Simulation summary

compound, space group, system, functional, remark, result
gaseous Ga(mmp), -, mmp: 1-methoxy-2-methyl-2-propoxo, PBE0-D3(BJ), -, dipole moment 3.04 D; HOMO energy -6.34 eV; computed HOMO-LUMO gap 5.64 eV; zero-point energy 415.9 kJ/mol; standard entropy at 298 K 419 J/(mol K); harmonic wavenumber of the strongest infrared band 1007 cm-1
gaseous WF2Cl3, -, name: trichlorodifluorotungsten, ωB97X-D3(BJ), -, lowest Hirshfeld spin population on one Cl atom 0.08; highest Hirshfeld spin population on one Cl atom 0.09
hcp Ru(0001) / about 10 Å of melt-quenched TaN / fcc Cu(111) junction, -, "the lowest in energy of 3 small samples, listed from the bottom up, matched at 12:13 surface cells, strained by up to 1.4%, each crystal's close-packed rows turned from the last one's by 16°", r2SCAN + Landauer transport, this method missed its lab check on sharp joins of pure metals; a learned potential made the glass, specific resistance 4.76 fΩ m²; mean electron reflection probability (incident from the lower Ru) 89.5 %; mean electron reflection probability (incident from the upper Cu) 83.6 %; Landauer conductance per area 0.1817 ×10¹⁵ S/m²
monoclinic HfO2, #14, "Au_Hf, charge -2, spin 1/2, about C1 symmetry, nucleus: Au with 4 O at 2.06 to 2.23 Å, part of the defect and with the most spin", PBEsol on HSE06 geometries, -, net spin on the atom (in its Voronoi cell) 0.486 electrons
the gas-phase dissociative electron attachment e⁻ + MoBr2(CO)4 → MoBr2(CO)3⁻ + CO, -, -, PBE0-D3(BJ)//ωB97X-D3(BJ), not checked against measurements, thermochemical threshold energy at 0 K -2.16 eV
amorphous In-Ga-Zn oxide (In:Ga:Zn = 3:1:2), -, "In atom (neighbours O at 2.06, 2.16, 2.16, 2.18 and 2.28 Å; nearest metal Ga at 3.16 Å; 2.3 Å from the defect) at an O vacancy (charge +2; the missing O was bonded to 2 In, 1 Ga and 1 Zn; nearest metals In at 2.1 Å, In at 2.3 Å, Ga at 2.4 Å, Zn at 2.9 Å and Ga at 3.3 Å)", HSE06 ΔSCF on r2SCAN geometries, "not checked against measurements; a learned potential made the glass; includes a lasting rearrangement of the glass; without the cell's charged background, about 0.2 eV higher per unit of positive charge", core-level In 3d binding-energy shift (relative to its element's mean in the defect-free film) 0.34 eV
Mg in place of Al at the 180° domain wall on (21-30) in wurtzite AlN, -, "an IDB* with a kink every 2½ cells, whose step moves those kinks, at -2% biaxial strain across the polar axis, charge -1, one defect per 81 Å² of wall", r2SCAN+rVV10, "not checked against measurements; uncorrected for its images' field, which can attract the wall", size of its energy difference between the two domains 0.000 eV
"InGaZnO4 (amorphous, low density, 5.53 g/cm³)", -, "O atom (neighbours Ga at 1.87 Å (which has 4 O), Zn at 2.02 Å (4 O), In at 2.24 Å (6 O), In at 2.50 Å (5 O); 3.08 Å from the defect) at interstitial H (charge -1; as H on metal; nearest metals Zn at 1.8 Å, In at 1.9 Å, Ga at 2.6 Å, Zn at 2.7 Å and Ga at 3.4 Å)", LAK on r2SCAN geometries, such values missed their lab check; a learned potential made the glass; usually not the lowest form at this charge, quadrupole coupling C_Q of ¹⁷O 3.07 MHz; field-gradient asymmetry η 0.20
isolated Mo adatom on Mo(100), -, -, transition-state theory on PBEsol, "the same calculation in r2SCAN+rVV10 missed its lab check on barriers; probably depends on the cell's size; the prefactor is assumed, and may be tenfold off", rate per path of exchange with a surface atom (25 °C) 3.1e-14 s⁻¹; rate per path of exchange with a surface atom (100 °C) 5.3e-09 s⁻¹; rate per path of exchange with a surface atom (250 °C) 0.0048 s⁻¹; rate per path of exchange with a surface atom (400 °C) 9.7 s⁻¹
gaseous SiN⁺, -, "triplet, cation of: silicon mononitride", ωB97X-D3(BJ), -, zero-point energy 0.051 eV; harmonic wavenumber 819 cm-1
breaking of the silicon-silicon bond in Si(SiH3)F2-SiH3 (a molecular model of silicon) by HF under aqueous conditions, -, "6 additional explicit waters, etchant concentration 1 mol/L, associative mechanism, alternative to the lowest-energy path located", LC-ωPBE-D3(BJ)/SMD//B3LYP-D4, this method missed its lab check, Gibbs energy barrier at 25 °C (largest rise from the reactants or any minimum reached first) 96.2 kJ/mol
isolated neutral Te–Xe atom pair, -, "spin-polarized (unrestricted), lowest state found", scalar-relativistic r2SCAN, -, expectation value of S² (0.35 Å apart) 0.00; expectation value of S² (0.4 Å apart) 1.42; expectation value of S² (0.45 Å apart) 0.00; expectation value of S² (0.5 Å apart) 0.00; expectation value of S² (0.6 Å apart) 1.00; expectation value of S² (0.7 Å apart) 2.01
"CH2NH adsorbate on CoSi2(111), Si-terminated", -, -, detailed balance with unit sticking on RPBE//rev-vdW-DF2, the same calculation in rev-vdW-DF2 missed its lab check on binding energies, log10 of the desorption rate constant in s⁻¹ (200 °C) 9.4; log10 of the desorption rate constant in s⁻¹ (300 °C) 10.8; log10 of the desorption rate constant in s⁻¹ (400 °C) 11.8
SiO2/Si(110) interface, -, Si atom (bonded to 3 O at 1.62 to 1.64 Å and 1 Si at 2.41 Å; 1.2 Å from the defect's centre; 2.6 Å into the amorphous SiO2 from the interface) at an O vacancy (charge 0; 3.4 Å into the amorphous SiO2 from the interface) in a stack, HSE06 ΔSCF, atoms' shifts narrowly missed their lab check; one small model of the interface; the frozen core made Si's shifts 12% too large in test molecules; includes this model's interface dipole, core-level Si 2p binding-energy shift (relative to the mean line inside the Si without the defect) 3.09 eV
MoOCl3 bound to the silicon-terminated (10-11) face of hexagonal-phase MoSi2, -, -, rev-vdW-DF2, "some starts fell apart, so it may be short-lived", zero-point energy change on adsorption 0.03 eV; net Bader charge on the adsorbate -1.97 e; work function change on adsorption (one adsorbate per 1.07 nm²) 0.39 eV; highest harmonic wavenumber of the adsorbate 648 cm-1
3C-CSi, #216, Hf_C, DD-RSH-CAM, a charge may not be stable, emission width at 300 K (hole capture at charge +1) 0.39 eV